| formula | case | method | remark | energy relative to the stoichiometric interface (O2 reference at 0 K, uncorrected) [eV per O added] |
|---|---|---|---|---|
| metal-ferroelectric-metal stack of (001)-oriented Pca2_1 Hf0.5Zr0.5O2 and Si-terminated CoSi2(001) at zero bias | 8 cation planes thick, ordered alloy, fluorite-type CoSi2 strained to fit the film, abrupt single-domain model, polarization counted from cubic fluorite, with 1 O added for each outermost cation at its top interface, polarized toward the top interface | PBEsol on r2SCAN+rVV10 geometries | not checked against measurements; the electrode is strained by up to 5.1%; an electrode reconstructed; includes any change in the interface's reconstruction | -4.26 |
| MFM capacitor at V = 0 (film: Pca21 ZrO2 (001), both electrodes: Mo (110)) | 8 cation planes thick, bcc Mo strained to fit the film, abrupt single-domain model, polarization counted from cubic fluorite, with 1 O added for each outermost cation at its top interface, polarized away from the top interface | LDA on r2SCAN+rVV10 geometries | not checked against measurements; an energy is sensitive to the k-mesh; includes any change in the interface's reconstruction | -4.21 |
| wurtzite Al0.67Sc0.33N(0001) film sandwiched between two Pt(111) electrodes under short-circuit boundary conditions | 8 cation planes thick, ordered alloy with zigzag chains of the rarer cation, fcc Pt strained to fit the film, single domain, with 1/3 O added for each outermost cation at its top interface, polarized away from the top interface | PBEsol on r2SCAN+rVV10 geometries | not checked against measurements; an interface reacted; includes any change in the interface's reconstruction | -3.01 |
| MFM capacitor at V = 0 (film: Pca21 HfO2 (111), both electrodes: Ru (0001)) | 6 cation planes thick, hcp Ru strained to fit the film, abrupt single-domain model, polarization counted from cubic fluorite, with 1 O added for each outermost cation at its top interface, polarized toward the top interface | RPBE on r2SCAN+rVV10 geometries | not checked against measurements; includes any change in the interface's reconstruction | -2.16 |